Computed values

| compound | symmetry | case | functional | remark | result |
|---|---|---|---|---|---|
| Ru₅Pt₇ | Cm | neutral Pt vacancy (site 1 of 7), 36-atom cell, Pt-rich | HSE | doubtful: it includes the strain energy of another functional's geometry | E_f 1.8 eV |
| HfTa₂Cr₈Al | P3m1 | - | r²SCAN | - | a-axis lattice constant 4.866 Å; lattice parameter c 7.979 Å |